Au1 O1 P2 Pr2 (C2/m), Au-197 Mossbauer data by r²SCAN → gold quadrupole splitting Δ 5.96 mm/s, EFG tensor eigenvalue Vzz for Au 55.2 ×10²¹ V/m², asymmetry parameter of the electric field gradient at Au 0.33
O6 Pt1 Sr2 Zn1 (I4/m) by r²SCAN → spin stiffness D 235 meV Å², magnetic exchange stiffness (Aex) 1.5 pJ/m
IrF3 (R-3c), Cl on F's site, in the growth that favours it most by r2SCAN with HSE06 band edges → defect formation energy at the valence band maximum (q = 0) 0.70 eV
Al1 Co1 Ga1 Ir1 (F-43m) by r2SCAN with spin–orbit coupling → MAE per unit volume -9.10 MJ/m³, anisotropy energy E_ani -2.9 meV per magnetic atom
PuS2I2 (C2/m) by r2SCAN+rVV10 → hull distance 1 meV per atom
Ag1 Ca2 Ir1 N1 (P4/mmm) by r²SCAN → abs(CQ) for Ir 1021 MHz, highest ν_NQR(Ir) 510 MHz
K2 Li1 O4 V1 (C2/m), T = 300 K by r²SCAN → lattice thermal conductivity 1.3 W m⁻¹ K⁻¹, isotope-pure lattice thermal conductivity (LTC) 1.3 W m⁻¹ K⁻¹, lattice thermal diffusivity αL 0.59 mm²/s, Cv-weighted anharmonic phonon linewidth as % of frequency 4.6
Li14 O14 Pb3 Rb2 (Immm), antimony at the lead position, 2c site (0.5, 0.5, 0), most favorable growth conditions for this defect by r2SCAN with HSE06 band edges (remark: further charges may be stable) → defect formation energy at the valence band maximum (q = +1) -1.52 eV
B2 Fe5 Ge1 (I4/mcm) by r2SCAN with spin–orbit coupling → MAE per unit volume -0.87 MJ/m³, anisotropy energy E_ani -0.089 meV per magnetic atom
Cr3 Mn1 (P4/mmm) by r2SCAN with spin–orbit coupling → MAE per unit volume 0.074 MJ/m³, anisotropy energy E_ani 0.0063 meV per magnetic atom
Al2 Mn1 Te4 (Fd-3m) by r2SCAN with spin–orbit coupling → Mn orbital magnetic moment (spin quantization axis along a) 0.025 Bohr magnetons, Mn orbital magnetic moment (spin quantization axis along [0 1 −1]) 0.024 Bohr magnetons
Bi1 Mg3 N1 (Pm-3m), bismuth-on-nitrogen antisite by DD-RSH-CAM → (1+/0) level relative to the valence band maximum 0.11 eV, (1+/0) level's depth below the conduction band minimum 1.01 eV